Q: What does MACE-MPA-0 (machine-learned potential) give for tetragonal IrRh4In5 (space group P4/mmm)?
A: The shear modulus (VRH average) is 45.53 GPa, the Young's modulus (Voigt–Reuss–Hill average) is 123.9 GPa, the elastic tensor component C11 is 178.5 GPa, the elastic tensor component C12 is 132.0 GPa, the elastic tensor component C13 is 136.5 GPa and the elastic tensor component C33 is 172.4 GPa.

Task: estimate the PBEsol result for Cd substituting for Ag (3-fold site) in Ca2RuAg3O6 (space group C2/m) (1 in 9) (remark: not the ground state).
Answer: DOS within ~0.4 eV of EF 0.221 states/eV per atom, spin polarisation of the electronic states near the Fermi level -4.65 %, total magnetic moment per cell 7.992 μ_B and maximum spin magnetic moment on a single atom 1.535 μ_B